Simulation summary

In3Al2As5 (R3m), at 4 GPa; GFN1-xTB (tight binding); softest optical mode frequency at q = 0 (negative if unstable) -40.69 cm⁻¹
CaCd2ZnSe4 (R3m), at 2 GPa; DFT-HSE06; softest optical mode frequency at q = 0 (negative if unstable) 12.35 cm⁻¹
YCuCl$_{4}$ (I-4); DFT-r2SCAN; softest optical mode frequency at q = 0 (negative if unstable) 49.88 cm⁻¹; mean high-frequency relative permittivity 3.137; static refractive index n(0) averaged over directions 1.771
SrMg2Bi2 (I4/mmm), +1% biaxial strain in the (001) plane; DFT-r2SCAN; softest optical mode frequency at q = 0 (negative if unstable) 42.93 cm⁻¹
6H-PbI$_{2}$; rVV10; softest optical mode frequency at q = 0 (negative if unstable) 14.99 cm⁻¹
Pb3Sc4O9 (R-3), on the lattice of Ba3Sc4O9; DFT-HSE06; softest optical mode frequency at q = 0 (negative if unstable) -128.0 cm⁻¹
KInO2 (P63/mmc); optPBE-vdW; softest optical mode frequency at q = 0 (negative if unstable) 51.62 cm⁻¹
Au$_{2}$InSb (R-3m), +0.8% uniaxial strain along [1-100]; DFT-HSE06; softest optical mode frequency at q = 0 (negative if unstable) 76.34 cm⁻¹